With GGA-PBEsol, we obtain for Sr5N2SeS [Cm] a direction-averaged hole mass m<sub>h</sub> (harmonic mean) of 1.810 m_e, a G<sub>VRH</sub> of 24.02 GPa, a Young's modulus (Voigt–Reuss–Hill average) of 62.06 GPa, a highest zone-center phonon frequency of the computed cell of 371.4 cm-1, an energy of mixing ΔE<sub>mix</sub> (reference states: Sr<sub>5</sub>N<sub>2</sub>S<sub>2</sub> and Sr<sub>5</sub>N<sub>2</sub>Se<sub>2</sub>, both in space group C2/m) of 2.064 meV per atom and a ν (Hill average) of 0.292. With GGA-PBEsol, we obtain for a CrB-type ScSi(100) slab (t<sub>film</sub> = 9.9 Å) a mean density of states in a window of roughly ±0.2 eV centred on E<sub>F</sub> of 0.835 states/eV per atom. With PBEsol+D3(BJ), we obtain for Rb<sub>4</sub>AlIn<sub>3</sub>Bi<sub>4</sub>H<sub>4</sub> [P3m1] (remark: doubtful: it includes the strain energy of another functional's geometry) an energy of mixing ΔE<sub>mix</sub> (reference states: RbInBiH and RbAlBiH, both in space group P3m1) of -0.504 meV per atom. With DFT-LDA, we obtain for a substitutional Cd impurity at the Zn site in ZnIn<sub>2</sub>S<sub>2</sub>Se<sub>2</sub> [P1] (1/5 substitution) a calculated widest band gap in the vicinity of the Fermi level of 1.010 eV and a calculated ε(lowest unoccupied) − ε(highest occupied) of 1.010 eV.